1. intermetallic PtCu3Al (R3m, No. 160), neutral Cu vacancy (next to 3 Al and 9 Cu), 35 atoms per supercell: r2SCAN+SOC DOS within ~0.4 eV of EF 0.392 states/eV per atom
2. AlMgNa2F7 weberite, neutral F vacancy (next to 2 Mg), pure-element reservoirs, 44-atom supercell: SevenNet-l3i5 (machine-learned potential) ΔEf 5.31 eV
3. MoCs2OF5 (I4mm, No. 107): RS-DDH max. atomic spin moment ms 0.920 μ_B
4. CaYPd6 (P-6m2), neutral H interstitial, 24-atom cell, from the pure elements: DFT-PBEsol ΔEf -0.77 eV